We ran MACE-MPA-0 (machine-learned potential) on cubic SrCl2 and found that its bulk modulus B_0 is 37 GPa. In the lab, it shows a bulk modulus of 34.3 GPa. When HfCr2CN2 (I4/mmm, #139) is calculated with SevenNet-l3i5 (machine-learned potential) (remark: not the ground state), the bulk modulus B_0 is 274 GPa. We ran PET-OMat-S+D3(BJ) (machine-learned potential) on ordered ZnCl1.5Br0.5 (P3m1, #156) and found that its bulk modulus B_0 is 26 GPa. When hcp Cu (P63/mmc) is calculated with PET-OMat-S (machine-learned potential), the bulk modulus B_0 is 143 GPa. Experiment gives Cu (Fm-3m) a bulk modulus of 140 GPa (293 K, soft).